Computed values

DFT-r2SCAN gives PrDyS3 in Pnma (remark: 4f levels left out) a calculated band gap of 1.05 eV.